Simulation summary

Crystal & System & Method & Remark & Common logarithm of the rate constant in s⁻¹ for the adsorbed reactant to cross the barrier at 300 °C & Common logarithm of the rate constant in s⁻¹ for the adsorbed reactant to cross the barrier at 400 °C \\
\hline
α-cristobalite SiO2(101) with 4.9 single silanols per nm² & reaction O-Ni(iPr-amd)* + H2S → O-Ni(SH)* + HiPr-amd (co-reactant's ligand exchange; following O-H* + Ni(iPr-amd)2 → O-Ni(iPr-amd)* + HiPr-amd; the grafted Ni is bonded to one O and one OH of the surface; iPr-amd = N,N'-diisopropylacetamidinato), 1.63 nm² cell & transition-state theory on ωB97M-V//r2SCAN+rVV10 & r2SCAN+rVV10 missed its lab check on barriers; a lower path may exist; a spin crossing wasn't calculated; the reference surface isn't in its lowest form; the reference surface relaxed to a lower form & 5.2 & 6.2 \\